Computed values

Calculations on Wᵢ in corundum (Al₂O₃) (N↑ − N↓ equivalent to 0 μB at q = 0 and 1 μB at q = -1) with DD-r²SCAN (remark: a lower electronic state was found; one charge is never the lowest (negative U); such values missed their lab check) yield a lattice relaxation energy in charge state 0, starting from the relaxed structure of charge state -1 of 3.27 eV. With PBEsol ΔSCF on r²SCAN+rVV10 geometries, we obtain for an Al atom (bonded to H and 2 C) of intact adsorbed AlHMe2 on pristine Ir(111) (adsorbed at a surface density of 0.98 × 10¹⁴ per cm²) (remark: its lab check passed, but had no case like this; its calibration, in a metal, may not carry over; at best metastable, as a reacted form is lower; a charge-transfer final state, so the main line may lie higher) a binding energy of the Al 2p3/2 photoemission line (zero at the Fermi level, calibrated using one measured line) of 73.16 eV. With rev-vdW-DF2, we obtain for an ordered monolayer of the thiol C8H18S (R-SH → RS* + ½ H2, R = octyl) on unmodified RuAl (110) surface (packing density 3.19 molecules/nm², 2 per supercell) (remark: not checked against measurements; r2SCAN+rVV10's magnetism here may be an artefact) a reaction energy per molecule relative to the uncoated surface and gas-phase molecules (negative = favorable) of -2.76 eV, a reaction energy per unit area relative to the uncoated surface and gas-phase molecules (negative = favorable) of -8.8 eV/nm² and a WF of the uncoated surface of 4.96 eV. Calculations on oxygen-doped wurtzite AlN (6.25% of the anion sites) with 2.08% compensating cation vacancies ((0001) film at +2% biaxial strain, Al47N45O3 cell, uniform polarization reversal through the layered hexagonal structure) with LDA (remark: the same calculation in r2SCAN+rVV10 missed its lab check; real films switch at far lower fields) yield a forward intrinsic coercive field (maximum-slope estimate from the switching path) of 26.0 MV/cm and an intrinsic coercive field from the maximum slope of the switching path, backward of 26.1 MV/cm. Calculations on the Sc_Hf–N_O pair in HfO₄Zr (Pc) (polar orthorhombic phase, Hf and Zr in alternate (001) planes, charge 0, at a 3-fold site of O, C1 symmetry, atom: the defect's N, with 1 O, 1 Hf, 1 Sc and 2 Zr as neighbours) with r2SCAN yield an Einstein wavenumber ν̃_E in the stiffest direction with the remaining atoms held fixed of 671 cm^-1, a ν̃_E (intermediate-stiffness axis, all other atoms fixed) of 558 cm^-1 and a lowest principal Einstein frequency of the atom with the rest of the lattice held fixed of 395 cm^-1. Calculations on the Mg_Si–C_Si pair in beta-N₄Si₃ (charge -1, spin 1/2, about C1 symmetry, nucleus: Si with 4 N at 1.68 to 1.75 Å, 3.25 Å from the atom with the most spin) with DD-PBE0 on HSE06 geometries yield a spin density integrated over the atom's Voronoi cell of 0.003 electrons. With r²SCAN+rVV10//rev-vdW-DF2, we obtain for H2O adsorbed on Mo(110) precovered with 1.1 PhMe per nm² (1.75 nm² cell) (remark: the same calculation in rev-vdW-DF2 missed its lab check on clean surfaces; the clean surface's cell may differ in width) an adsorption energy difference from the bare surface (positive if weaker) of 0.07 eV. Calculations on gaseous SeMe(NHtBu) (name: (tert-butylamido)(methyl)selenium) with binary-encounter-Bethe (BEB) theory on Hartree-Fock orbitals with an ωB97M-V threshold (remark: not checked against measurements) yield an ionization rate constant Kiz for Maxwellian electrons at Te = 2 eV of 7.5e-16 m³/s, an ionization rate constant Kiz for Maxwellian electrons at Te = 3 eV of 4.9e-15 m³/s, an ionization rate constant Kiz for Maxwellian electrons at Te = 5 eV of 2.8e-14 m³/s and an ionization rate constant Kiz for Maxwellian electrons at Te = 10 eV of 1.4e-13 m³/s.